DFT results

Compound; Space group; Functional; Result
manganese indium nitride Mn7InN2; Fm-3m; r2SCAN; "ρ 6.80 g/cc; energy above the convex hull of competing phases 17 meV per atom; E_coh 3.76 eV per atom; total DOS at the Fermi energy 0.43 per eV per atom"
Sr4Ag3In; Pmm2; r2SCAN; volume 33 Å^3/atom